compound & system & method & remark & energy relative to AbC AccA stacking [meV per unit cell] & interlayer spacing between the facing atomic planes [Å] & electrostatic potential step (vacuum above minus below) [mV] \\
\hline
bilayer of GaSe-type Ga2SSe (S-Ga-Ga-Se from the bottom) on SnS2 in AbC CbbC stacking & sites lettered from the bottom, anions in capitals, strained to a common lattice & LDA & not checked against measurements & 63.05 & 3.658 & 254.9 \\
bilayer of GaSe-type GaInS2 (S-In-Ga-S from the bottom) on SnS2 midway between AbC AccA and AbC BaaB stacking & sites lettered from the bottom, anions in capitals, strained to a common lattice & rev-vdW-DF2 & not checked against measurements & 19.12 & 3.112 & 380.5 \\